Computed values

formula	symmetry	system	functional	remark	result
ZnInGaO₄	R3m	Mn substituting for Ga, 1×10²⁰ neutral defects per cm³, each with 4 unpaired electrons, host modeled as ordered	r2SCAN + T-matrix and Boltzmann transport	this method missed its lab check; leaves out scattering by the defect's spin or reorientation; the real, disordered material conducts heat much less well	300 K lattice thermal conductivity k⊥c 26.4 W m⁻¹ K⁻¹; phonon thermal conductivity parallel to the c-axis at T = 300 K 17.0 W m⁻¹ K⁻¹
the reaction SiClI3* → SiClI2* + I* on Mo/Si-terminated tetragonal MoSi2(110)	-	-	r2SCAN+rVV10//rev-vdW-DF2	the same calculation in rev-vdW-DF2 missed its lab check; the barrier may be too low, as DFT didn't follow the whole path	activation barrier relative to the adsorbed reactant 0.32 eV; apparent activation barrier, referenced to the gas-phase reactant -2.69 eV
amorphous InGaZnO_x (In/Ga/Zn molar ratio 2/1/2)	-	O atom (bonded to 1 In, 1 Ga and 2 Zn; 3.21 Å from the defect) at an O vacancy holding one H (charge +1; as H on metal; the missing O was bonded to 2 In and 1 Ga; nearest metals In at 2.0 Å, Ga at 2.0 Å, In at 2.1 Å, Ga at 3.2 Å and Zn at 3.6 Å)	DFT-r2SCAN	not checked against measurements; a learned potential made the glass; includes a lasting rearrangement of the glass; without the cell's charged background, about 0.2 eV higher per unit of positive charge; with the core hole its sign may differ	initial-state ΔBE(O 1s) vs. the O mean in the defect-free film 0.26 eV; defect-induced initial-state shift in the O 1s binding energy of the same atom -0.23 eV
Br adsorbed on clean Al(100), coverage 0.8 nm⁻²	-	in-plane supercell area: 1.27 nm2	r2SCAN+rVV10	-	mean net atomic charge (Bader) before modification, surface Al that gains 1 added Br neighbors 0.00 e; Q_Bader (mean, after modification) of surface Al bonded to 1 added Br 0.35 e; average initial length of the Al–Al back bonds left unbroken by the modification, for surface Al atoms that bond to 1 added Br 2.840 Å; mean d(Al–Al) of intact back bonds, post-modification, surface Al with 1 added Br 2.869 Å